Simulation summary

| crystal | symmetry | method | second-order elastic constant C44 [GPa] | Poisson's ratio (Voigt–Reuss–Hill average) | longitudinal sound velocity v_l (polycrystalline) [km s⁻¹] | speed of sound (shear waves, polycrystal) [km s⁻¹] | θ_D from elastic constants [K] |
|---|---|---|---|---|---|---|---|
| Ca1 Li2 Si1 Te4 | I-42m, #121 | PET-OMat-S (machine-learned potential) | 9.92 | 0.335 | 2.999 | 1.492 | 161.8 |